First-principles data

At the LDA level, Ni$_{4}$Fe (I4/m) shows a lowest optical phonon at the zone centre (negative if imaginary) of 210.1 cm⁻¹.
According to rVV10, C$_{8}$H$_{6}$F$_{3}$NO (P$\bar{1}$) (under 3 GPa) has a lowest optical phonon at the zone centre (negative if imaginary) of 60.29 cm⁻¹.
At the MACE-MPA-0 (machine-learned potential) level, CrMo$_{4}$Si$_{3}$ (I4/mcm) shows a lowest optical phonon at the zone centre (negative if imaginary) of 108.9 cm⁻¹.
According to PBEsol, ordered GaTe$_{0.5}$S$_{0.5}$ (P4/mmm) has a lowest optical phonon at the zone centre (negative if imaginary) of -126.3 cm⁻¹.
At the PET-OMat-S (machine-learned potential) level, PdTi2Te4 (C2/m) shows a lowest optical phonon at the zone centre (negative if imaginary) of 65.10 cm⁻¹.
At the PBEsol level, gamma-magnesium orthogermanate shows a lowest optical phonon at the zone centre (negative if imaginary) of 204.2 cm⁻¹, a mean electronic relative permittivity of 3.380, a long-wavelength refractive index (mean over directions) of 1.839 and a birefringence (extraordinary less ordinary index) of 0.000. In experiments on it, the refractive index is 1.768 (spinel, at 589 nm).
At the PBEsol level, ReTi$_{8}$ (I4/mmm) shows a lowest optical phonon at the zone centre (negative if imaginary) of -91.78 cm⁻¹.
According to PBEsol, Au$_{2}$NaRb$_{3}$Sb$_{2}$ (Pm) has a lowest optical phonon at the zone centre (negative if imaginary) of 29.73 cm⁻¹.
At the PET-OMat-S+D3(BJ) (machine-learned potential) level, MnCaF$_{6}$ (C2/m) shows a lowest optical phonon at the zone centre (negative if imaginary) of 35.06 cm⁻¹.
At the MACE-MPA-0 (machine-learned potential) level, Hf$_{2}$V$_{2}$C$_{3}$ (R3m) shows a lowest optical phonon at the zone centre (negative if imaginary) of 98.26 cm⁻¹.
According to LDA, MnScSi (P4/nmm) has a lowest optical phonon at the zone centre (negative if imaginary) of 146.1 cm⁻¹.
According to MACE-MPA-0 (machine-learned potential), Sn$_{3}$Pb$_{3}$S$_{4}$Se$_{2}$ (P3m1) has a lowest optical phonon at the zone centre (negative if imaginary) of 10.25 cm⁻¹.
At the HSE06+D3(BJ) level, C$_{26}$H$_{18}$Se$_{2}$ (P$\bar{1}$) (under 2 GPa) (remark: doubtful: the cell isn't fully relaxed) shows a lowest optical phonon at the zone centre (negative if imaginary) of 41.57 cm⁻¹.
At the MACE-MPA-0+D3(BJ) (machine-learned potential) level, neptunyl difluoride (NpO$_{2}$F$_{2}$) (R$\bar{3}$m) (uniaxial strain ε = +3% along [11$\bar{2}$0]) shows a lowest optical phonon at the zone centre (negative if imaginary) of 129.7 cm⁻¹.
According to PBEsol, CoFe$_{2}$Zr$_{3}$ (P4/mmm) has a lowest optical phonon at the zone centre (negative if imaginary) of 76.93 cm⁻¹.
According to MACE-MPA-0 (machine-learned potential), Y$_{2}$Mg$_{2}$O$_{5}$ (P6$_{3}$/mmc) has a lowest optical phonon at the zone centre (negative if imaginary) of 47.33 cm⁻¹.